Computed values

## MgScPtZn intermetallic (space group F-43m)
DFT-HSE06 results
remark: without LO-TO splitting
top optical phonon: 271 cm⁻¹